Simulation summary

Task: estimate the r2SCAN result for Ba2CuO3 (space group Immm).
Answer: formation energy per atom -2.2 eV per atom

Task: estimate the r2SCAN result for GePdPt (space group Pnma).
Answer: formation energy per atom -0.4 eV per atom

Task: estimate the r2SCAN result for SeSi53 (space group F-43m).
Answer: formation energy per atom 0.0 eV per atom

Task: estimate the PBEsol result for Au2LuPd (space group P4/mmm).
Answer: formation energy per atom -0.7 eV per atom

Q: What does r2SCAN+rVV10 give for Rb2PdBr4 (rubidium tetrabromopalladate(II)) (space group P4/mmm)?
A: The formation energy per atom is -1.3 eV per atom.

Task: estimate the r2SCAN+rVV10 result for BiHgRe3Ti4 (space group I4mm).
Answer: formation energy per atom -0.3 eV per atom

Task: estimate the r2SCAN+rVV10 result for CaCl6Pb (space group R-3).
Answer: formation energy per atom -1.6 eV per atom

Q: What does r2SCAN give for B2LaRh3 (space group P6/mmm)?
A: The formation energy per atom is -0.7 eV per atom.